Computed values

At the DFT-PBEsol level, GdSnO in P4/nmm shows a length of lattice vector a of 3.936 Å and a lattice parameter c of 7.846 Å. At the DFT-PBEsol level, SrCoSeO6 in P312 shows a total magnetic moment per atom of 0.1 Bohr magnetons per atom. According to DFT (LDA), In7FeSe8 in Cm (far pair) (remark: doubtful: it includes the strain energy of another functional's geometry) has a pair association energy (negative favors association) of -0.365 eV. At the DFT-HSE06 level, BaMg2PtAu in I4mm shows a near-Fermi-level density of states (DOS, window half-width ≈ 0.4 eV) of 0.351 states/eV per atom. According to DFT-r2SCAN, the (010) surface of Mn6Co5Ga in Cmmm (18.1 Å film) has a work function φ of 4.3 eV. According to r2SCAN+D3(BJ), a Bi-for-Nb substitution (Bi_{Nb}) (site 2 of 2) in niobium(IV) selenide (NbSe₂) in P6₃/mmc (1 out of 12) has an energy of substitution of 3.7 eV. At the DFT-r2SCAN level, Cd₈SSe₂Te₅ in Pmm2 shows a length of lattice vector a of 4.511 Å, a unit cell dimension b of 18.06 Å and a lattice parameter c of 6.335 Å. According to BLYP+SOC, a Fe-for-Al substitution (Fe_{Al}) in Ca₃AlO (calcium aluminum oxide) in Pm3̄m (dopant: Fe, 12.5%) (remark: doubtful) has a net spin magnetization integrated over the cell of 1.626 μ_B. At the WC level, the (010) face of InGaAlP₃ (indium gallium aluminum phosphide) in Cc (film thickness 17.8 Å) shows an ionization potential (IP) of 5.2 eV. According to DFT-HSE06, Pd₃Cu intermetallic in Pm3̄m has a near-Fermi-level density of states (DOS, window half-width ≈ 0.2 eV) of 0.706 states/eV per atom. At the DFT-HSE06 level, the (101̄1) face of ecandrewsite (zinc metatitanate) (film thickness 16.7 Å) shows a surface energy per unit area of 1.1 J m-2. At the rev-vdW-DF2 level, a Sb-for-Nb substitution (Sb_{Nb}) in cubic BaNbO₃ (1 out of 8) (remark: doubtful: it includes the strain energy of another functional's geometry) shows an energy of substitution of 5.5 eV.